Simulation summary

[PBEsol] TiIn3 (I4/mmm): DOS near EF (about ±0.2 eV) = 0.516 states/eV per atom, average Fermi velocity = 4.394 10⁵ m/s, Voigt–Reuss–Hill shear modulus = 47.38 GPa, Hill Young's modulus EH = 119.7 GPa, elastic stiffness constant C11 = 136.3 GPa, elastic stiffness constant C12 = 77.87 GPa
[PBEsol] post-perovskite magnesium metagermanate, +2.25% uniaxial strain along [010]: ΔE vs. the undeformed cell = 4.345 meV atom⁻¹, uniaxial normal stress (compression negative) = 6.738 GPa
[PBEsol] ZnCa2O2Br2 (C2/m): volume per atom = 19.0 Å³ per atom
[r²SCAN] InAl4N4As (R3m) (remark: without LO-TO splitting): maximum zone-center phonon frequency (no LO-TO splitting) = 771 cm⁻¹